Calculated properties

Q: What does DFT (PBEsol) give for NiAuSn$_{2}$ (Pmmn)?
A: The density of states within about 0.2 eV of the Fermi level is 0.421 states/eV per atom.

Task: estimate the DFT (r2SCAN) result for a neutral silicon-on-palladium antisite defect (11-fold site) in BaPd$_{6}$Si$_{4}$ (P$\bar{6}$m2) (supercell size: 33 atoms).
Answer: density of states within about 0.4 eV of the Fermi level 0.393 states/eV per atom

Task: estimate the DFT (PBEsol) result for a neutral indium vacancy in La$_{3}$In$_{4}$Ge (I4/mcm) (supercell size: 32 atoms).
Answer: density of states within about 0.4 eV of the Fermi level 0.669 states/eV per atom

Q: What does r2SCAN+rVV10 give for an atomically thin sheet of ZrSnSe$_{4}$ (Imm2) (2-layer slab) (remark: doubtful)?
A: The electron affinity is 5.35 eV.

Task: estimate the DFT (PBEsol) result for the (001) surface of FeAs4 (C2/m) (13.9 Å film).
Answer: mean distance to the nearest neighbour 2.313 Å, distance between the film's outermost nuclei 12.36 Å and shortest distance between two atoms 2.277 Å

Q: What does r2SCAN+rVV10 give for the LaRhNiSnAs (100) surface (P4/nmm) (8.6 Å thick layer)?
A: The work function is 4.10 eV.

Q: What does DFT (r2SCAN) give for Li$_{3}$Hg$_{2}$In$_{3}$Se$_{6}$S$_{2}$ (P1)?
A: The electron effective mass is 0.18 electron masses.

Task: estimate the DFT (PBEsol) result for Sr$_{2}$CuS$_{2}$O (Immm) (remark: doubtful: the cell and its end members may not have kept one structure).
Answer: energy of mixing from Sr2CuO3 and Sr2CuS3 in the Immm structure 57.56 meV/atom

Task: estimate the r2SCAN+SOC result for Ba6Mg5Ag (Cmmm) (remark: doubtful: it includes the strain energy of another functional's geometry).
Answer: formation energy -0.07 eV per atom

Q: What does r2SCAN+D3(BJ) give for ordered In$_{2}$S$_{1.5}$SeTe$_{0.5}$ (Cm)?
A: The density of states within about 0.4 eV of the Fermi level is 0.057 states/eV per atom.

Q: What does BLYP give for a film with its surfaces parallel to the (110) planes of RhPdZnGa (~8 Å thick, outermost Ga replaced by Cd)?
A: The calculated band gap is 0.00 eV.

Q: What does DFT (r2SCAN) give for a neutral oxygen vacancy (4-fold site) in Sr$_{2}$BiNbO$_{6}$ (R3) (supercell size: 30 atoms)?
A: The largest shift of a host atom is 0.352 Å.